First-principles data

When P21/m V2O5(001) on Pbcm TlF(001) is calculated with r2SCAN+rVV10 with HSE06 band edges, the valence band offset of V2O5 with respect to TlF is -2.06 eV and the conduction band offset of V2O5 with respect to TlF is -2.72 eV.
When a ZnSe (111)A/K2PdCl4 (100) heterostructure is calculated with r2SCAN+rVV10 with HSE06 band edges, the valence band offset of ZnSe with respect to K2PdCl4 is 1.64 eV and the conduction band offset of ZnSe with respect to K2PdCl4 is 0.930 eV.
When a Si3Ge (210) [diamond structure (310)]/SrS (100) heterostructure is calculated with r2SCAN+rVV10 with HSE06 band edges, the valence band offset of Si3Ge with respect to SrS is 1.66 eV and the conduction band offset of Si3Ge with respect to SrS is -0.936 eV.
We ran r2SCAN+rVV10 with HSE06 band edges on a BaCO3 (101)/AgTcO4 (001) heterostructure and found that its valence band offset of BaCO3 with respect to AgTcO4 is -0.217 eV and its conduction band offset of BaCO3 with respect to AgTcO4 is 3.53 eV.
When a RbHoSe2 (10-14)/InGaAs2 (100) [zincblende (110)] heterostructure is calculated with r2SCAN+rVV10 with HSE06 band edges (remark: 4f levels left out), the valence band offset of RbHoSe2 with respect to InGaAs2 is -0.707 eV and the conduction band offset of RbHoSe2 with respect to InGaAs2 is 1.30 eV.
We ran r2SCAN+rVV10 with HSE06 band edges on a SrTiO3 (100)/Ba2TiO4 (001) heterostructure, coincidence cell 2 and found that its valence band offset of SrTiO3 with respect to Ba2TiO4 is -0.159 eV and its conduction band offset of SrTiO3 with respect to Ba2TiO4 is -2.59 eV.
When a CsO (010)/RbTmO2 (10-14) heterostructure is calculated with r2SCAN+rVV10 with HSE06 band edges (remark: 4f levels left out), the valence band offset of CsO with respect to RbTmO2 is 1.70 eV and the conduction band offset of CsO with respect to RbTmO2 is -0.184 eV.
We ran r2SCAN+rVV10 with HSE06 band edges on Fm-3m NaCl(100) on Fm-3m K2Te(110) and found that its valence band offset of NaCl with respect to K2Te is -3.13 eV and its conduction band offset of NaCl with respect to K2Te is 0.775 eV.
We ran r2SCAN+rVV10 with HSE06 band edges on a Cu3PSe4 (110)/InSb (100) heterostructure and found that its valence band offset of Cu3PSe4 with respect to InSb is -0.646 eV.
When R-3 CaPdF6(11-20) on R-3c InF3(11-20), fit 2 is calculated with r2SCAN+rVV10 with HSE06 band edges, the valence band offset of CaPdF6 with respect to InF3 is 0.765 eV and the conduction band offset of CaPdF6 with respect to InF3 is -1.24 eV.
We ran r2SCAN+rVV10 with HSE06 band edges on R-3m RbErO2(10-14) on Pnma PbCl2(001) (remark: 4f levels left out) and found that its valence band offset of RbErO2 with respect to PbCl2 is 0.974 eV and its conduction band offset of RbErO2 with respect to PbCl2 is 1.80 eV.
When a MgF2 (110)/GaS (0001) heterostructure, coincidence cell 2 is calculated with r2SCAN+rVV10 with HSE06 band edges, the valence band offset of MgF2 with respect to GaS is -5.36 eV and the conduction band offset of MgF2 with respect to GaS is 1.99 eV.